Simulation summary

monoclinic BaCr(AsO₄)₂ (#12) by r2SCAN+U → energy above hull 28 meV/atom, density 4.58 g/cm³
CsNaH2 (P4/nmm) by DFT-r2SCAN → electrons per atom (filled shells, Cs 5p) 6.0, band centre from the valence band top (filled shells, Cs 5p) -8.39 eV, electrons per atom (filled shells, H 1s) 1.6, band centre from the valence band top (filled shells, H 1s) -0.92 eV